When an O vacancy near the interface of SiO2 on Si0.75Ge0.25(001) strained to Si (0.9 Å into the Si0.75Ge0.25 from interface 1, total charge 0, reaction: Si-Si + HCl → Si-Cl + H-Si) is calculated with r²SCAN+rVV10 (remark: one path at one site in one model; an end point may not be fully relaxed; more than one step, with one saddle converged; not checked against measurements), the forward activation energy is 0.52 eV and the reverse activation energy is 1.66 eV. When a threefold-coordinated Si with two C and one O neighbours near the SiO$_{2}$/3C-SiC(001) interface (0.8 Å into the 3C-SiC from interface 1, total charge 0, reaction: Si• + HF → Si-F + H) is calculated with LC-ωPBE (remark: one path at one site in one model; the released atom ends up bonded, not free; not checked against measurements), the forward activation energy is 1.56 eV. We ran RPBE on trivalent Si center back-bonded to two Si atoms and one O atom near the Si(001)/HfSiO$_{4}$ interface (0.6 Å into the Si from interface 2, the lower (001) face of Si against HfSiO4, total charge 0, reaction: Si-H → H in one of that atom's back bonds) (remark: one path at one site in one model; the same calculation in HSE06 missed its lab check) and found that its forward activation energy is 1.92 eV, its reverse activation energy is 0.03 eV and its energy difference between final and initial states, E$_{f}$ − E$_{i}$ is 1.89 eV. When a Si-centred dangling bond with O₂Si back-bonds near the interface of SiO$_{2}$ grown on Si(111) (1.4 Å into the amorphous SiO2 from interface 1, total charge 0, reaction: Si• + HCl → Si-Cl + H) is calculated with LC-ωPBE (remark: one path at one site in one model; the released atom ends up bonded, not free; an end point may not be fully relaxed; more than one step, with one saddle converged; the path dips below its start; not checked against measurements), the forward activation energy is 0.35 eV.